DFT results

Task: estimate the DFT-r2SCAN result for FeNi5 in Cmmm (+4.5% uniaxial strain along [001]).
Answer: magnetic moment 1.08 μB per atom

Task: estimate the DFT-HSE06 result for Mg4MnSTe4 in I-4.
Answer: magnetic moment 0.50 μB per atom